(11-20)-oriented Ho₂In surface in P6₃/mmc, No. 194, outermost layer Ho₂In, subsurface Ho₂In; r2SCAN meta-GGA; outer atoms move out from slab middle (In) -0.07 Å
distrontium rhodate in I4₁/acd, No. 142, neutral rhodium monovacancy, Rh-rich; r2SCAN meta-GGA; unrelaxed formation energy 5.91 eV; change of net moment 3 μB
(0001)-oriented LuIr₃B₂ surface in P6/mmm, No. 191, outermost layer half a layer of LuB₂, subsurface 3 Ir; r2SCAN meta-GGA; outer atoms move out from slab middle (Lu) -0.13 Å; outer atoms move out from slab middle (B) -0.31 Å
double perovskite Ba₂InSbO₆, substitutional potassium on the barium site; r²SCAN with HSE06 band edges (remark: further charges may be stable); emission width at 300 K (electron capture at charge 0) 0.57 eV
chalcopyrite zinc germanium phosphide in I-42d, No. 122, zinc diffusing interstitially, ion charge: 2, path: the easiest; r²SCAN on a learned potential's paths; migration barrier 0.38 eV
cubic scandium oxide, substitutional phosphorus on the oxygen site; r²SCAN with HSE06 band edges (remark: further charges may be stable); zero phonon line (hole capture at charge -1) 3.32 eV; relaxation energy (hole capture at charge -1) 0.94 eV; mean phonon energy (hole capture at charge -1) 65 meV; lower bound on the Huang Rhys factor (hole capture at charge -1) 14.5; classical barrier to nonradiative capture (hole capture at charge -1) 1.51 eV; emission peak if radiative (hole capture at charge -1) 2.38 eV
B-tantalum pentoxide, substitutional tungsten on the tantalum site; HSE06 hybrid DFT; emission width at 300 K (hole capture at charge 0) 0.72 eV
Cd0.75V0.25S in P63mc, random alloy; r²SCAN+rVV10; mixing energy 38.5 meV/atom; interaction parameter 0.411 eV per shared site; net spin moment 0.37 μB/atom; density 4.47 g/cm³; volume above Vegard's law 0.9 %